| Compound | Symmetry | System | Theory | Remark | Specific surface energy [J m-2] |
|---|---|---|---|---|---|
| Pr4BiPdSe3(122) surface | Amm2, orthorhombic | - | r2SCAN+rVV10 | - | 0.90 |
| Y3ScO6(0001) surface | R-3, rhombohedral | - | r²SCAN | - | 1.42 |
| Fe5SiB2 | I4/mcm | (105) surface | r²SCAN | - | 2.51 |
| Li2Ag4Te3(111) surface | P2/c, monoclinic | - | r2SCAN+D4 | - | 0.31 |
| Ra2SiO4 | C2/m | (40-1) surface | r²SCAN | - | 0.46 |
| TiMo2Ge(311) surface | Fm-3m, cubic | - | GGA-PBEsol | - | 1.85 |
| LiMgGa(211) surface | P4/nmm, tetragonal | - | r²SCAN | - | 0.65 |
| sulvanite Cu3VS4(211) surface | - | - | r2SCAN+rVV10 | may be polar | 0.88 |
| CaYPS | R3m | (21-34) surface | r2SCAN+rVV10 | - | 1.15 |
| ordered RbBr0.5Cl2.5(102) surface | Pmc2_1, orthorhombic | - | r2SCAN+rVV10 | - | 0.22 |
| Sc4SbI5(401) surface | C2/m, monoclinic | - | GGA-PBEsol | - | 0.22 |
| molybdenum difluoride dioxide(0001) surface | R3c, rhombohedral | - | r²SCAN | - | 0.22 |